{"formula": "Al2O3 on GaN(0001)", "case": "N atom (bonded to 1 N at 1.52 Å and 3 Ga at 2.02 to 2.10 Å; 1.6 Å from the defect's centre; 6.4 Å into the GaN from the interface at the N face (000-1) of GaN) at a Ga vacancy (charge +3; 6.1 Å into the GaN from the interface at the Ga face (0001) of GaN) in a stack", "xc": "PBEsol ΔSCF on HSE06 geometries", "remark": "atoms' shifts narrowly missed their lab check; one small model of the interface; the glass has partly ordered; atoms move off their sites", "ΔBE (N 1s, same atom, with defect minus without) [eV]": 2.02, "initial-state contribution to the N 1s core-level shift relative to the same atom without the defect [eV]": 2.24, "core-hole screening contribution to the N 1s shift with respect to the same atom in the absence of the defect [eV]": -0.22}
{"formula": "ZrO2:La (Pca2₁, 6.25% cation-site substitution, 1.56% of O sites vacant for charge balance)", "case": "+2% biaxially strained (111) film, disorder represented by a single Zr30La2O63 SQS, concerted polarization flip along the tetragonal pathway", "xc": "LDA", "remark": "the same calculation in r2SCAN+rVV10 missed its lab check; the tetragonal structure is distorted; real films switch at far lower fields", "Ec (intrinsic, max. path slope, forward) [MV/cm]": 12.3, "intrinsic coercive field from max. dE/dP along the path, backward switching [MV/cm]": 5.3}
{"formula": "near-interfacial V_O defect with one F atom added, a-HfO2 on a-Al2O3", "case": "5.5 Å into the a-HfO2 from interface 1", "xc": "r2SCAN", "remark": "one site in one model; a lower structure may be missing; includes a wider rearrangement of the stack; not checked against measurements", "Eb(F) at EF = EV of a-HfO2 (vs. free F atom, Eb > 0 means bound) [eV]": 3.51, "fluorine binding energy (positive when bound, relative to the free atom) for a midgap Fermi level in amorphous HfO2 [eV]": 5.73}
{"formula": "reduced-density amorphous InGaZnO4 (ρ = 4.75 g cm⁻³)", "case": "In atom (neighbours O at 2.09, 2.17, 2.19, 2.34, 2.36 and 2.40 Å; nearest metal Ga at 3.00 Å; 5.04 Å from the defect) at an O vacancy holding one H (charge 0; as H on metal; the missing O was bonded to 2 In and 1 Zn; nearest metals In at 2.1 Å, Zn at 2.2 Å, In at 2.4 Å, Ga at 3.1 Å and Ga at 3.8 Å)", "xc": "r2SCAN", "remark": "a learned potential made the glass; it may ionize in a larger cell; this form is never the stable one in HSE06", "local s spin magnetization inside the PAW sphere [electrons]": 0.012, "p-orbital spin population in the atom's PAW sphere [electrons]": 0.006, "net spin of d character in the atom's projector augmented-wave sphere [electrons]": 0.001}
{"formula": "amorphous InGaZnO_x (In/Ga/Zn molar ratio 2/1/3)", "case": "O atom (bonded to 2 In and 2 Zn; 2.73 Å from the defect) at an O vacancy with one H 3.7 Å away (charge +1; as H on metal; the missing O was bonded to 3 In and 2 Zn; the metals nearest to the vacant site are Zn at 2.2 Å, In at 2.2 Å, In at 2.3 Å, In at 2.5 Å and Zn at 2.5 Å)", "xc": "r2SCAN", "remark": "not checked against measurements; a learned potential made the glass; without the cell's charged background, about 0.2 eV higher per unit of positive charge; with the core hole its sign may differ", "initial-state O 1s core-level binding energy shift relative to the O average in the defect-free film [eV]": -0.13, "ΔEB(O 1s, initial state) with respect to the same site in the defect-free cell [eV]": 0.18}
{"formula": "EtCp adsorbed on Ni/Si-terminated NiSi(111) precovered with 1.9 (EtCp) per nm²", "case": "supercell area of 1.54 nm²", "xc": "r2SCAN+rVV10//rev-vdW-DF2", "remark": "the same calculation in rev-vdW-DF2 missed its lab check on clean surfaces", "ΔE_form (ref. CH4(g) and H2(g)) [eV]": 6.07}
{"formula": "diffusion of the pair of substitutional Cr and a vacancy on Al sites along the Σ3 (111)[1-10] symmetric tilt grain boundary in CsCl-type IrAl", "xc": "PBEsol", "remark": "not checked against measurements", "[1-10] migration barrier [eV]": 1.43, "[11-2] migration barrier [eV]": 1.43, "excess migration barrier over bulk for the easiest direction [eV]": -2.16, "migration barrier in the easiest direction minus the bulk's, plus the segregation energy [eV]": -0.66}
{"formula": "2H-MoSe2 (P63/mmc) substitutionally doped with phosphorus to 5.0×10²⁰ cm⁻³ (1.56% of the selenium sites)", "case": "ordered uncharged dopants in a bulk layered crystal, r2SCAN+rVV10-optimized lattice of the undoped material, spin-orbit effects ignored", "xc": "LAK on r2SCAN+rVV10 geometries", "remark": "not checked against measurements", "variation with doping of Ec − E_CBM for the valley at 0.25 of the way from K to H [eV]": -0.013}